DFT results

According to r2SCAN meta-GGA, orthorhombic Pb5Zr3Ti2O15 (PZT 60/40) (Cmm2) has a relative change in cell parameter a (%) for a relative volume change of 1% of 0.13, a per cent change in b-axis length for a unit-cell volume change of 1 per cent of 0.13 and a percent change in lattice parameter c per 1% change in volume of 0.74.
According to r2SCAN+rVV10, tetragonal V3Te2 (I4/mmm) has a relative change in cell parameter a (%) for a relative volume change of 1% of 0.20 and a percent change in lattice parameter c per 1% change in volume of 0.59.
At the r2SCAN meta-GGA level, hexagonal Zr3AlN2 (P63/mmc) shows a relative change in cell parameter a (%) for a relative volume change of 1% of 0.32 and a percent change in lattice parameter c per 1% change in volume of 0.37.
At the r2SCAN meta-GGA level, orthorhombic WSr3N4 (Pmn21) shows a relative change in cell parameter a (%) for a relative volume change of 1% of 0.15, a per cent change in b-axis length for a unit-cell volume change of 1 per cent of 0.15 and a percent change in lattice parameter c per 1% change in volume of 0.69.
According to r2SCAN meta-GGA, orthorhombic Ir2SmB2 (Fddd) has a relative change in cell parameter a (%) for a relative volume change of 1% of 0.43, a per cent change in b-axis length for a unit-cell volume change of 1 per cent of 0.28 and a percent change in lattice parameter c per 1% change in volume of 0.29.
According to r2SCAN meta-GGA, monoclinic CdCu2SiSe2S2 (C2) has a relative change in cell parameter a (%) for a relative volume change of 1% of 0.39, a per cent change in b-axis length for a unit-cell volume change of 1 per cent of 0.28 and a percent change in lattice parameter c per 1% change in volume of 0.29.
According to r2SCAN+rVV10, tetragonal ZnSnSb2 (zinc tin antimonide) (I-42d) has a relative change in cell parameter a (%) for a relative volume change of 1% of 0.34 and a percent change in lattice parameter c per 1% change in volume of 0.32.
At the r2SCAN+rVV10 level, orthorhombic SnCdAg2Te2Se2 (Fmm2) shows a relative change in cell parameter a (%) for a relative volume change of 1% of 0.36, a per cent change in b-axis length for a unit-cell volume change of 1 per cent of 0.29 and a percent change in lattice parameter c per 1% change in volume of 0.35.
At the r2SCAN meta-GGA level, YCu4Al8 (I4/mmm) shows a relative change in cell parameter a (%) for a relative volume change of 1% of 0.33 and a percent change in lattice parameter c per 1% change in volume of 0.34.
According to r2SCAN meta-GGA, tetragonal BaO2 (I4/mmm) has a relative change in cell parameter a (%) for a relative volume change of 1% of 0.30 and a percent change in lattice parameter c per 1% change in volume of 0.40.
At the r2SCAN+U level, FeNbF6 (P-1) shows a relative change in cell parameter a (%) for a relative volume change of 1% of 0.64, a per cent change in b-axis length for a unit-cell volume change of 1 per cent of 0.56 and a percent change in lattice parameter c per 1% change in volume of 0.06.
According to r2SCAN+U, CrOF3 (P41) has a relative change in cell parameter a (%) for a relative volume change of 1% of 0.36 and a percent change in lattice parameter c per 1% change in volume of 0.27.